Computed values

When Rb2PdSnBr6 (Fm-3m) is calculated with r2SCAN+rVV10, the average Rb Bader charge is 0.88 e, the average Pd Bader charge is 0.49 e, the average Sn Bader charge is 1.29 e and the average Br Bader charge is -0.59 e.
We ran r²SCAN on KAgCO3 (Ibca, no. 73) and found that its average K Bader charge is 0.88 e, its average Ag Bader charge is 0.57 e, its average C Bader charge is 2.33 e and its average O Bader charge is -1.26 e.
We ran r²SCAN on AuIn (Cmcm, no. 63) and found that its average Au Bader charge is -0.76 e and its average In Bader charge is 0.76 e.
When Na2CeYS4 (P2/m) is calculated with r²SCAN, the average Na Bader charge is 0.87 e, the average Ce Bader charge is 1.87 e, the average Y Bader charge is 2.04 e and the average S Bader charge is -1.41 e.
We ran r2SCAN+rVV10 on BaSbBr (P2_1/m, no. 11) and found that its average Ba Bader charge is 1.40 e, its average Sb Bader charge is -0.59 e and its average Br Bader charge is -0.81 e.
We ran r²SCAN on NbNiGa (F-43m, no. 216) and found that its average Nb Bader charge is 1.26 e, its average Ni Bader charge is -1.11 e and its average Ga Bader charge is -0.15 e.
We ran r²SCAN on SrIr5Zn7 (Imm2, no. 44) and found that its average Sr Bader charge is 1.39 e, its average Ir Bader charge is -0.82 e and its average Zn Bader charge is 0.39 e.
We ran r²SCAN on LaYMg2Au4 (R-3m, no. 166) and found that its average La Bader charge is 1.61 e, its average Y Bader charge is 1.76 e, its average Mg Bader charge is 1.53 e and its average Au Bader charge is -1.61 e.